Task: estimate the MVS result for Pd₄Au₃In₂(100) (C2/m) (8.3 Å thick film).
Answer: average DOS within approximately ±0.2 eV of the Fermi level 0.420 states/eV per atom

Task: estimate the GGA-PBEsol result for a thin film exposing the (100) face of Ca₂Ni₂Ge (film thickness ~9 Å, plane indexed on the ordered lattice, Li replacing the outermost Ca atoms).
Answer: work function φ 3.5 eV

Task: estimate the HSEsol+SOC result for Sc₃Ta₂NbC₆(010) (C2/m) (9.5 Å thick film).
Answer: average DOS within approximately ±0.2 eV of the Fermi level 0.097 states/eV per atom

Task: estimate the GGA-PBEsol result for vanadium substituting for Si in ordered Si₀.₅Ge₀.₅O₂ (Cmmm) (1-in-4 replacement).
Answer: substitution energy E_sub 1.2 eV

Q: What does GGA-PBEsol give for F substituting for N in Hf₃Zr₆N (Cmc2₁) (1-in-4 replacement)?
A: The substitution energy E_sub is 0.4 eV.

Q: What does GGA-PBEsol give for Zr₄SnC₂Sb(112̄0) (P6̄m2) (8.4 Å thick film)?
A: The average DOS within approximately ±0.2 eV of the Fermi level is 0.491 states/eV per atom.

Q: What does BEEF-vdW give for Bi substituting for Te in InTeS (Cmcm) (1-in-12 replacement) (remark: doubtful: it includes the strain energy of another functional's geometry)?
A: The substitution energy E_sub is 0.3 eV.

Task: estimate the r²SCAN result for WAl(110) (Fd3̄m) (8.8 Å thick film).
Answer: work function φ 4.7 eV

Q: What does PET-OMAD-S (machine-learned potential) give for a neutral Nb vacancy in a sheet of NbMoSe₄ (36-atom simulation cell, with respect to the elemental phases)?
A: The formation energy E_f is 6.4 eV.

Task: estimate the GGA-PBEsol result for ZrNb₂N (P4/nmm).
Answer: calculated VBM–CBM gap 0.0 eV

Q: What does r²SCAN give for MgScAu₂(101̄0) (P6₃/mmc) (11.8 Å thick film)?
A: The work function φ is 3.9 eV.

Task: estimate the LDA result for Sr₂Pd(001) (Pnma) (19.3 Å thick film).
Answer: work function φ 1.3 eV